Zn in place of one Pt atom 1.0 Å below the Si-terminated PtSi(011) surface, axes b < a < c, Zn relaxes off the site by rev-vdW-DF2 (remark: this method missed its lab check on pure metals) => substitution energy (Zn taken from solid Zn, Pt returned to solid Pt) 1.37 eV, segregation energy (from the like site 4.0 Å deep, negative if this site is favored) -0.67 eV
monoclinic HfO2, N at the O position, on the O site with 4 Hf neighbours at a mean 2.20 Å, net spin 1 μB at charge 0 and 0 μB at charge -1, in a metastable form at charge 0 by DFT-HSE06 (remark: one charge is never the lowest (negative U); the host also self-traps holes; such barriers missed their lab check, and real ones can be far lower) => Marcus capture barrier (hole capture at charge -1) 0.01 eV